First-principles data

Task: estimate the B3LYP-D4/C-PCM result for the first transition state in the aqueous cleavage of the Ge-O bond of Ge(OH)3-OH by water (3 further explicit waters, in pure water, associative path; at this point: Ge-O forms).
Answer: Ge–O(leaving group) distance 1.798 Å, imag. freq. (abs. value) 45 1/cm, Ge-O distance (forming bond) 2.474 Å and angle between the incoming and leaving groups at the reaction center 79 deg

Q: What does B3LYP-D4/C-PCM give for the second transition state in the aqueous cleavage of the Ge-O bond of Ge(GeH3)3-OH (a cluster model of germanium) by acid hydrolysis with H3O⁺ (3 further explicit waters, etchant at 1 mol/L, associative path; at this point: Ge-O breaks and H transfer) (remark: the vibrations don't confirm a saddle)?
A: The Ge–O(leaving group) distance is 2.809 Å and the imag. freq. (abs. value) is 30 1/cm.

Q: What does B3LYP-D4/C-PCM give for the second transition state in the aqueous cleavage of the Ge-O bond of Ge(OH)3-OSiH3 (a cluster model of SiGe's oxide) by H3PO4 (2 further explicit waters, etchant at 1 mol/L, associative path; at this point: H transfer)?
A: The Ge–O(leaving group) distance is 1.954 Å and the imag. freq. (abs. value) is 441 1/cm.

Task: estimate the B3LYP-D4/C-PCM result for the third transition state in the aqueous cleavage of the Ge-O bond of GeF3-OSi(OH)3 (a cluster model of a silicate of Ge) by HF (3 further explicit waters, etchant at 1 mol/L, associative path; at this point: H transfer).
Answer: Ge–O(leaving group) distance 1.945 Å and imag. freq. (abs. value) 280 1/cm

Q: What does B3LYP-D4/C-PCM give for intermediate 2 of Ge-O bond cleavage of Ge(OH)-OGeOH, a cluster model of GeO, by H2O2 in water with the O-O bond of H2O2 kept intact (3 further explicit waters, etchant at 1 mol/L, associative path; at this point: adduct)?
A: The Ge–O(leaving group) distance is 2.111 Å.

Task: estimate the B3LYP-D4/C-PCM result for the first transition state in the aqueous cleavage of the Ge-O bond of Ge(GeH3)2(OH)-OGeH3 (a cluster model of germanium's native oxide) by H3PO4 (3 further explicit waters, etchant at 1 mol/L, associative path; at this point: Ge-O forms and H transfer).
Answer: Ge–O(leaving group) distance 1.840 Å, imag. freq. (abs. value) 571 1/cm, Ge-O distance (forming bond) 2.507 Å and angle between the incoming and leaving groups at the reaction center 86 deg